DFT results

| formula | space group | method | result | experiment |
|---|---|---|---|---|
| Rh16Ge15B | Pm | DFT (r2SCAN) | density 9.53 g/cc; formation energy with respect to competing phases 44 meV/atom; energy of cohesion 5.24 eV per atom; DOS(E_F) 0.42 per eV per atom | - |
| Mg2ZnO3 | C2/m | r²SCAN+rVV10 | density 4.79 g/cc; formation energy with respect to competing phases 24 meV/atom; energy of cohesion 4.86 eV per atom | - |
| BiAsO4 | I4_1/a | DFT (r2SCAN) | density 7.61 g/cc; formation energy with respect to competing phases -136 meV/atom; energy of cohesion 4.18 eV per atom | density = 7.64 g/cm³ (tetrarooseveltite, scheelite type, from X-ray cell) |
| AgGaO2 | P-4m2 | DFT (r2SCAN) | density 6.50 g/cc; formation energy with respect to competing phases 115 meV/atom; energy of cohesion 4.16 eV per atom | - |
| NiPt2Cu | R-3m | DFT (r2SCAN) | density 15.74 g/cc; formation energy with respect to competing phases 25 meV/atom; energy of cohesion 5.11 eV per atom; DOS(E_F) 0.69 per eV per atom | - |
| V3Ru | Fm-3m | DFT (r2SCAN) | density 8.03 g/cc; formation energy with respect to competing phases 18 meV/atom; energy of cohesion 5.38 eV per atom; DOS(E_F) 0.51 per eV per atom | - |
| RbGaC9Te2 | P21/c | r²SCAN+rVV10 | density 3.50 g/cc; formation energy with respect to competing phases 42 meV/atom; energy of cohesion 6.24 eV per atom; DOS(E_F) 0.01 per eV per atom | - |
| Mg26ZnS27 | F-43m | DFT (r2SCAN) | density 2.13 g/cc; formation energy with respect to competing phases 32 meV/atom; energy of cohesion 3.95 eV per atom | - |
| SrBeGeO4 | P63 | DFT (r2SCAN) | density 4.34 g/cc; formation energy with respect to competing phases 20 meV/atom; energy of cohesion 5.59 eV per atom | - |
| Ba3Pd4 | Immm | DFT (r2SCAN) | density 6.95 g/cc; energy of cohesion 3.77 eV per atom; DOS(E_F) 0.202 per eV per atom | - |
| LaPt | P6_3/mmc | DFT (r2SCAN) | density 10.43 g/cc; formation energy with respect to competing phases 53 meV/atom; energy of cohesion 6.02 eV per atom; DOS(E_F) 0.57 per eV per atom | - |
| TaNbSn | P4/nmm | DFT (r2SCAN) | density 11.17 g/cc; formation energy with respect to competing phases 110 meV/atom; energy of cohesion 5.92 eV per atom; DOS(E_F) 0.53 per eV per atom | - |